Computed values

- Pu2O2(CN2) [P-3m1, #164]: DFT-r2SCAN computed bandgap 0.67 eV
- cadmium thiogermanate [Cc, #9]: DFT-HSE06 computed bandgap 2.43 eV [experiment: band gap 2.52 eV]
- CuNi5S8 [F-43m, #216]: DFT-HSE06 computed bandgap 0.00 eV
- Ca2YTaO6 [Pc]: DFT-r2SCAN computed bandgap 4.97 eV